Formula & System & Method & Remark & Result \\
\hline
amorphous Al2O3 with 7.2 OH per nm² & octylphosphonic acid adsorbed, 2.22 nm² cell, gas at 10 Pa & transition-state theory on HSE06-D3(BJ)//r²SCAN+rVV10 & not checked against measurements; includes a surface proton's move; one patch of a glass that a learned potential made; the slab has a lower form & log10 of the equilibrium fractional coverage by the intact molecule at 250 °C, ignoring reactions 0.0 \\
OH-terminated a-MoO$_{3}$ (4.1 OH/nm²) as a model for molybdenum native oxide & H2O adsorbed on a full inhibitor layer of (dimethylamino)trimethylsilane (bound by SiMe3(NMe2) + H* → SiC3H9* + C2H7N; 2.7 per nm²), 1.46 nm² cell, gas at 10 Pa & transition-state theory on ωB97M-V//r²SCAN+rVV10 & r2SCAN+rVV10 missed its lab check on layers' densities and losses; one patch of a glass that a learned potential made & log10 of the equilibrium fractional coverage by the intact molecule at 250 °C, ignoring reactions -8.2 \\
bare W(110) & bis(ethylcyclopentadienyl)ruthenium adsorbed on a full inhibitor layer of butanal (bound by butanal → C4H7O* + ½ H2; 4.0 per nm²), 1.48 nm² cell, gas at 10 Pa & transition-state theory on optB88-vdW//r²SCAN+rVV10 & not checked against measurements; with estimated vibrations & log10 of the equilibrium fractional coverage by the intact molecule at 250 °C, ignoring reactions -6.7 \\
bare Cu(111) surface & (cyclopentadienyl)tris(dimethylamido)hafnium adsorbed on a full inhibitor layer of diethyl sulfide (bound by Et2S → C4H9S* + ½ H2; 2.7 per nm²), less one molecule per cell,, 1.48 nm² cell, gas at 10 Pa & transition-state theory on optB88-vdW//r²SCAN+rVV10 & not checked against measurements; with estimated vibrations & log10 of the equilibrium fractional coverage by the intact molecule at 250 °C, ignoring reactions -4.8 \\
amorphous SiO2 with 4.1 OH per nm² & tricarbonyl(trimethylenemethane)ruthenium adsorbed on a full inhibitor layer of HCOOH (bound by HCOOH + OH* → CHO2* + H2O; 4.1 per nm²), 1.45 nm² cell, gas at 10 Pa & transition-state theory on rev-vdW-DF2//r²SCAN+rVV10 & not checked against measurements; one patch of a glass that a learned potential made; the slab has a lower form; with estimated vibrations & log10 of the equilibrium fractional coverage by the intact molecule at 250 °C, ignoring reactions -10.0 \\
bare Ru(0001) surface & bis(ethylcyclopentadienyl)ruthenium adsorbed on a full inhibitor layer of hexafluoroacetylacetone (enol) (bound by Hhfac → C5HO2F6* + ½ H2; 2.5 per nm²), 1.57 nm² cell, gas at 10 Pa & transition-state theory on r²SCAN+rVV10 & not checked against measurements; with estimated vibrations & log10 of the equilibrium fractional coverage by the intact molecule at 250 °C, ignoring reactions -8.0 \\
bare Mo(110) surface & MoCl5 adsorbed on a full inhibitor layer of imidazole (bound by imidazole → C3H3N2* + ½ H2; 5.9 per nm²), less one molecule per cell,, 1.54 nm² cell, gas at 10 Pa & transition-state theory on r²SCAN+rVV10 & not checked against measurements; each molecule is taken to wait as the bound ion; the adsorbed precursor is ionized, so this holds only at about one per cell; with estimated vibrations & log10 of the equilibrium fractional coverage by the intact molecule at 400 °C, ignoring reactions 0.0 \\
Cu2O(100) with 5.6 bridging OH per nm² (a model of copper's native oxide) & bis(ethylcyclopentadienyl)ruthenium adsorbed on a full inhibitor layer of aniline (bound by aniline + OH* → C6H6N* + H2O; 4.2 per nm²), less one molecule per cell,, 1.43 nm² cell, gas at 10 Pa & transition-state theory on r²SCAN+rVV10 & not checked against measurements; with estimated vibrations & log10 of the equilibrium fractional coverage by the intact molecule at 250 °C, ignoring reactions -7.4 \\